First-principles data

Ba2CaO3 (10-12) surface [P-3m1]; r2SCAN meta-GGA; ionization potential 3.2 eV
Bi2(SeO3)2(SeO4) [C2/c], (310) facet; r2SCAN meta-GGA; ionization potential 6.8 eV
ordered MgTe0.75Se0.25 (010) surface [Pmn2_1]; r2SCAN+rVV10; ionization potential 6.0 eV
CdPo [F-43m], (110) surface; r2SCAN meta-GGA; ionization potential 5.0 eV
HgO2 (11-1) surface [C2/m]; r2SCAN meta-GGA; ionization potential 5.1 eV
olivine-type NaHoGeO4 (010) surface; r2SCAN meta-GGA (remark: 4f levels left out); ionization potential 6.0 eV
Sm2(CN2)3 [C2/m], (100) surface; r2SCAN meta-GGA (remark: 4f levels left out); ionization potential 5.5 eV
MnZrI6 (0001) surface [P-31c]; r2SCAN+rVV10; ionization potential 6.2 eV
KHo2CuSe4 [Cmcm], (130) surface; r2SCAN meta-GGA (remark: 4f levels left out); ionization potential 4.5 eV
GeIr2O6 (001) surface [C2/m]; r2SCAN+rVV10; ionization potential 6.2 eV
Pb2TeS [R-3m], (10-14) surface; r2SCAN+rVV10; ionization potential 4.7 eV
RbAg2CuTe2 (001) surface [C2/m]; r2SCAN+rVV10; ionization potential 2.1 eV
tetragonal TlInTe2 (100) surface [I4/mcm]; r2SCAN+rVV10; ionization potential 5.5 eV
ordered Mg0.25Hg0.25Cd0.5Se (102) surface [I-42m]; r2SCAN meta-GGA; ionization potential 6.0 eV
MgIn2GeN4 [Pc], (010) surface; r2SCAN+rVV10; ionization potential 5.0 eV
Lu2ZrO5 (110) surface [Cmcm]; r2SCAN meta-GGA; ionization potential 5.7 eV
Na2SbBr5 [C2], (001) surface; r2SCAN+rVV10; ionization potential 6.4 eV
Ba3In2O6 [I4/mmm], (001) surface; r2SCAN meta-GGA; ionization potential 4.4 eV
4H-BaMnO3 (10-10) surface [P6_3/mmc]; r2SCAN+U; ionization potential 4.2 eV
ordered Mg0.8Hg0.2S (11-20) surface [R3m]; r2SCAN meta-GGA; ionization potential 6.0 eV
CuIn2AsS2 [I-4m2], (001) surface; r2SCAN meta-GGA; ionization potential 5.3 eV
argutite (GeO2), (301) facet; r2SCAN meta-GGA; ionization potential 7.9 eV
Sr2CeO4 [Pbam], (111) surface; r2SCAN meta-GGA; ionization potential 4.2 eV
LiNbN2 (010) surface [Pnma]; r2SCAN meta-GGA; ionization potential 5.4 eV
ZnMnTe2 (11-20) surface [R3m]; r2SCAN+rVV10; ionization potential 5.7 eV
1T-SnSe2 (0001) surface; r2SCAN+rVV10; ionization potential 6.3 eV
IrSbTe [P213], (100) surface; r2SCAN meta-GGA; ionization potential 5.0 eV
Rb2Zn5As4 (100) surface [Cmcm]; r2SCAN meta-GGA; ionization potential 2.7 eV
RbBiSiS4 (001) surface [P2_1/c]; r2SCAN meta-GGA; ionization potential 4.3 eV
BeTe (110) surface [F-43m]; r2SCAN meta-GGA; ionization potential 5.5 eV
ZnInGaO4 (001) surface [P2_1/m]; r2SCAN meta-GGA; ionization potential 6.7 eV
cubic Rb2KFeF6 (100) surface; r2SCAN+U; ionization potential 5.6 eV